crystal; space group; system; method; computed band gap [eV]; observed
niobium molybdenum oxide (Nb2Mo2O11); No. 166; freestanding sheet, 1 layer; HSE12; 4.2; -
Au-Bi compound AuBi; -; thin film exposing the (001) face, about 12 Å thick, with Pd for the outermost Au; DFT (r2SCAN); 0.0; -
Pt-Au-Cu compound Pt2AuCu; No. 194; (11-20) slab, 4.1 Å film; hybrid DFT (HSE06); 0.0; -
La-Pd-In compound LaPd4In2; -; thin film exposing the (101) face, about 9 Å thick (on the ordered crystal's own axes), with Sn for the outermost In; DFT (PBEsol); 0.0; -
Zr-Ti-Ni compound Zr2TiNi; No. 99; (110) slab, 8.7 Å film; DFT (LDA); 0.0; -
TaN (tantalum(III) nitride); No. 109; -; HISS+SOC; 0.9; TaN (ε, hexagonal, P-62m): band gap = 0 eV (a metal, no gap)
BaNiSn2; R-3m; (11-20) surface, 6.5 Å film; hybrid DFT (HSE06); 0.0; -
rubidium potassium copper arsenide (Rb3K2CuAs2); No. 166; -; DFT (r2SCAN); 1.1; -
Sr2Bi2O2S3; No. 12; -; DFT (r2SCAN); 1.8; -
HfZrS2Te2; No. 8; -; HISS; 0.5; -
ScNbRuRh; F-43m; (110) surface, 13.4 Å film; DFT (PBEsol); 0.0; -
titanium aluminum antimonide (Ti5AlSb2); No. 140; (101) slab, 9.2 Å film; DFT (PBEsol); 0.0; -
Ti2Pt3Se10; C2/m; -; HSE12; 0.8; -
CaTiF6 (calcium fluorotitanate); No. 225; (001) slab, 12.3 Å film; HSE12s; 7.3; -
V5Mo2; -; (100) film, about 9 Å thick ({332} on the underlying cubic axes); HISS; 0.0; -
rubidium potassium osmium oxide (RbK2OsO4); No. 119; (100) slab, 15.8 Å film; hybrid DFT (HSE06); 0.8; -